Calculated properties

Calculations on the (La_{Al} + Hᵢ) complex in alpha-Al₂O₃ (charge 0, spin 1/2, about C1 symmetry, nucleus: O with 4 Al at 1.85 to 1.98 Å and 1 H at 2.08 Å, 2.08 Å from the atom with the most spin) with r²SCAN on HSE06 geometries (remark: this charge is never the stable one; in a test radical the isotropic part was over 25% off the all-electron value) yield a ¹⁷O isotropic hyperfine coupling constant of -37.3 MHz and a ¹⁷O dipolar hyperfine coupling T (A∥ = a_iso + 2T) of -8.63 MHz.

Calculations on the (In_{Hf} + Si_{Hf}) complex in monoclinic HfO₂ (charge 0, spin 1/2, about C1 symmetry, nucleus: O with 1 O at 2.10 Å and 3 Hf at 2.10 to 2.16 Å, 2.1 Å from the atom with the most spin) with r²SCAN on HSE06 geometries (remark: a lower, rearranged state exists; in a test radical the isotropic part was over 25% off the all-electron value) yield a ¹⁷O isotropic hyperfine coupling constant of -97.1 MHz and a ¹⁷O dipolar hyperfine coupling T (A∥ = a_iso + 2T) of -74.1 MHz.

Calculations on the (La_{Zr} + Nb_{Zr}) complex in m-ZrO₂ (charge +1, spin 1/2, about C1 symmetry, nucleus: O with 2 Zr at 2.06 to 2.11 Å, 1 O at 2.10 Å and 1 La at 2.36 Å, 2.1 Å from the atom with the most spin) with HSE06 (remark: a lower, rearranged state exists) yield a ¹⁷O isotropic hyperfine coupling constant of -59.2 MHz, a ¹⁷O dipolar hyperfine coupling T (A∥ = a_iso + 2T) of -77.3 MHz, an eQV_zz/h at the ¹⁷O nucleus of -7.68 MHz, a quadrupole asymmetry parameter of 0.30, an atomic spin population (Voronoi partitioning) of 0.468 electrons and a s-orbital spin population in the atom's PAW sphere of 0.010 electrons.

With DD-PBE0 on HSE06 geometries, we obtain for the (F_{O} + Y_{Zr}) complex in ordered Hf₀.₅Zr₀.₅O₂ in Pc (polar orthorhombic phase, Hf and Zr in alternate (001) planes, charge -1, spin 1/2, on the O site with 1 Hf and 2 Zr at a mean 2.11 Å, about C1 symmetry, nucleus: O with 2 Hf at 2.14 to 2.18 Å and 2 Zr at 2.14 to 2.18 Å, 2.18 Å from the atom with the most spin) (remark: this charge is never the stable one) a ¹⁷O isotropic hyperfine coupling constant of -1.86 MHz, a ¹⁷O dipolar hyperfine coupling T (A∥ = a_iso + 2T) of -6.48 MHz, an eQV_zz/h at the ¹⁷O nucleus of -0.80 MHz and an atomic spin population (Voronoi partitioning) of 0.078 electrons.